Calculated properties

Formula  Method  Remark  E_seg relative to the most stable bulk Mo site (negative = bound) [eV]
C diffusion along the Σ5 (001) twist grain boundary in bcc Mo  PBEsol  the same calculation in r2SCAN missed its lab check  -2.88